Simulation summary

MACE-MPA-0 (machine-learned potential) gives the (010) surface of Zr6N5O (space group C2/m) (14.5 Å film) a surface energy of 2.50 J/m².
r²SCAN+SOC predicts that the (010) surface of Cd5S2SeTe2 (space group Cm) (8.7 Å film) (remark: doubtful: it includes the strain energy of another functional's geometry) has a surface energy of 0.32 J/m².
r²SCAN+rVV10 gives Ti2Ag5(110) (space group I4/mmm) (8.2-Å-thick slab) (remark: doubtful: it includes the strain energy of another functional's geometry) a surface energy of 1.70 J/m².
PBEsol+DMFT gives TiPd2Zn3(110) (space group P4mm) (4.5-Å-thick slab) a largest lasting moment of a d shell in the paramagnet of 0.757 μB, a largest instantaneous moment of a d shell of 1.855 μB and a mass enhancement of the quasiparticles of 1.514.
hybrid DFT (HSE06) predicts that Y2Au2Zn2Hg (space group C2/m) has a formation energy of -0.63 eV per atom.
DFT-PBEsol gives TiNiCu2 (space group P4/nmm) a bulk modulus of 170 GPa.
DFT-PBEsol predicts that the (010) surface of Mg3ZnO4 (space group Cm) (8.2 Å film) has a surface energy of 1.35 J/m².
DFT-PBEsol gives BaMgAu2Al2 (space group P-3m1) a bulk modulus of 65 GPa.
DFT (r2SCAN) predicts that Zr5NbC5 (space group C2/m) has a lattice constant a of 10.40 Å, a lattice constant b of 4.664 Å, a lattice constant c of 6.608 Å, a density of 6.649 g/cm³, a mean distance to the nearest neighbour of 2.275 Å and a β of the conventional cell of 108.4 °.
DFT-PBEsol predicts that ScPt2Si2(100) (space group P4/nmm) (5.8-Å-thick slab) has a work function of 4.55 eV.
DFT (r2SCAN) predicts that the (110) surface of TiW4 (space group I4/m) (19.9 Å film) has a density of states within about 0.2 eV of the Fermi level of 0.712 states/eV per atom.
hybrid DFT (HSE06) predicts that Ta3NbC4 (space group Fmm2) has a density of states within about 0.4 eV of the Fermi level of 0.616 states/eV per atom.